Simulation summary

We ran PBEsol on tetragonal CuMn<sub>2</sub>Ni<sub>3</sub> [P4/mmm] and found that its density of states within about 0.4 eV of the Fermi level is 0.713 states/eV per atom, its spin polarisation near the Fermi level is 2.01 % and its largest spin moment on one atom is 3.205 μB. We ran HSE06 on the (010) surface of NaLiZnSe2 [C2/m] (8.1 Å film) and found that its ionization potential is 5.45 eV. We ran LDA on the monoclinic S<sub>3</sub>Zr<sub>2</sub> (010) surface [C2/m] (16.1 Å thick film) and found that its density of states within about 0.2 eV of the Fermi level is 0.425 states/eV per atom. We ran BEEF-vdW on a neutral O vacancy (site 2 of 2) in Ba5LaO6 [C2/m] (36-atom cell) and found that its density of states within about 0.4 eV of the Fermi level is 0.289 states/eV per atom. When the (010) surface of CsAsH2 [Cm] (5.9 Å film) is calculated with r2SCAN, the ionization potential is 3.67 eV. When the triclinic BrF<sub>3</sub>RbSb (010) surface [P-1] (13.6 Å thick film) is calculated with HISS, the calculated smallest direct gap is 5.386 eV. When Se<sub>P</sub> (site 1 of 2) in monoclinic As<sub>3</sub>In<sub>6</sub>P<sub>2</sub>Sb [C2] (1/6 substitution) is calculated with HSE06, the calculated widest gap near the Fermi level is 0.310 eV and the calculated gap between filled and empty levels is 0.000 eV. When a (100)-oriented slab of C<sub>5</sub>Ta<sub>2</sub>Zr<sub>3</sub> (thickness ≈ 14 Å, indexed as {211} in the underlying cubic cell) is calculated with HSE06, the calculated band gap is 0.00 eV.